[MACE-MPA-0+D3(BJ) (machine-learned potential)] LuHf2NbO8 (I-4m2) (remark: without LO-TO splitting): highest optical phonon frequency at Γ = 936 cm-1
[PET-OMat-S (machine-learned potential)] W3MoCu2Ga10 (P4/mmm) (remark: without LO-TO splitting): highest optical phonon frequency at Γ = 253 cm-1
[MACE-MPA-0 (machine-learned potential)] Ga2BN3 (Imm2), at 5 GPa (remark: without LO-TO splitting): highest optical phonon frequency at Γ = 870 cm-1
[PBEsol] Pb2GaAu2 (Cmc21) (remark: without LO-TO splitting): highest optical phonon frequency at Γ = 210 cm-1
[HISS] In2CuAg2 (I4/mmm) (remark: without LO-TO splitting): highest optical phonon frequency at Γ = 164 cm-1
[MACE-MPA-0 (machine-learned potential)] In2Sn3Se6 (P-31m) (remark: without LO-TO splitting): highest optical phonon frequency at Γ = 151 cm-1
[rVV10] W2N3Br3 (Pm) (remark: without LO-TO splitting): highest optical phonon frequency at Γ = 811 cm-1
[PET-OMat-S (machine-learned potential)] Cu8V (I4/mmm) (remark: not the ground state; without LO-TO splitting): highest optical phonon frequency at Γ = 252 cm-1
[r2SCAN] C4H10Cl2N6O4Zn (P21/c), at 8 GPa (remark: without LO-TO splitting): highest optical phonon frequency at Γ = 3572 cm-1
[PET-MAD-S 1.6+D3(BJ) (machine-learned potential)] C6H8N2 (P21/c) (remark: without LO-TO splitting): highest optical phonon frequency at Γ = 3139 cm-1
[MACE-MPA-0 (machine-learned potential)] Pt5PdB2 (Immm) (remark: without LO-TO splitting): highest optical phonon frequency at Γ = 490 cm-1
[PET-OMat-S (machine-learned potential)] NbRb3Se2Te2 (Fmm2) (remark: without LO-TO splitting): highest optical phonon frequency at Γ = 312 cm-1
[GFN1-xTB (tight binding)] PtIr8 (I4/mmm) (remark: without LO-TO splitting): highest optical phonon frequency at Γ = 137 cm-1
[PBEsol] RbLiGeF6 (P312) (remark: without LO-TO splitting): highest optical phonon frequency at Γ = 584 cm-1
[MACE-MPA-0 (machine-learned potential)] Pb2CoMn3V2 (R3m) (remark: without LO-TO splitting): highest optical phonon frequency at Γ = 219 cm-1
[PET-OMat-S+D3(BJ) (machine-learned potential)] MgHg4Se4Te (Imm2) (remark: without LO-TO splitting): highest optical phonon frequency at Γ = 282 cm-1
[MACE-MPA-0+D3(BJ) (machine-learned potential)] HfZrTiSiSe8 (I-4) (remark: without LO-TO splitting): highest optical phonon frequency at Γ = 318 cm-1
[SevenNet-0 (machine-learned potential)] Pt3Pd3V2 (Pmmm) (remark: without LO-TO splitting): highest optical phonon frequency at Γ = 182 cm-1
[PBEsol] NiScLiSi (F-43m) (remark: without LO-TO splitting): highest optical phonon frequency at Γ = 460 cm-1
[r2SCAN] Co3ZrHf2 (P4/mmm) (remark: doubtful; without LO-TO splitting): highest optical phonon frequency at Γ = 225 cm-1
[PBEsol] AlPtAgTi (I-4m2) (remark: without LO-TO splitting): highest optical phonon frequency at Γ = 258 cm-1
[MACE-MPA-0 (machine-learned potential)] SnGaMn6 (P4/mmm) (remark: not the ground state; without LO-TO splitting): highest optical phonon frequency at Γ = 200 cm-1
[HSE06] Sn2Rh3Ca (P6/mmm) (remark: without LO-TO splitting): highest optical phonon frequency at Γ = 260 cm-1
[SevenNet-0 (machine-learned potential)] InRh2Mn (P4/mmm) (remark: without LO-TO splitting): highest optical phonon frequency at Γ = 209 cm-1
[PET-MAD-S 1.6 (machine-learned potential)] PdPt5Mo4 (P4/mmm) (remark: without LO-TO splitting): highest optical phonon frequency at Γ = 243 cm-1
[r2SCAN+D3(BJ)] C50H60N4S2 (P-1), at 2 GPa (remark: without LO-TO splitting): highest optical phonon frequency at Γ = 3222 cm-1
[r2SCAN] cubic Laves phase Co2Y (Fd-3m) (remark: without LO-TO splitting): highest optical phonon frequency at Γ = 245 cm-1
[PBEsol] Sn2CaPbO6 (P4/mmm) (remark: without LO-TO splitting): highest optical phonon frequency at Γ = 800 cm-1
[PET-OMat-S (machine-learned potential)] SnZn2PbSe4 (Pmmm) (remark: without LO-TO splitting): highest optical phonon frequency at Γ = 164 cm-1
[BEEF-vdW] Al3S2 (R-3m) (remark: without LO-TO splitting): highest optical phonon frequency at Γ = 338 cm-1
[PBEsol] In2ZnMg3P2N8 (P1) (remark: without LO-TO splitting): highest optical phonon frequency at Γ = 904 cm-1
[PET-OMat-S (machine-learned potential)] Bi2NiCs2 (Cmcm) (remark: without LO-TO splitting): highest optical phonon frequency at Γ = 226 cm-1